DFT results

compound, symmetry, method, longest distance from Hf to its first shell of neighbours [Å]
cotunnite HfO2, Pnma, DFT-PBE, 2.272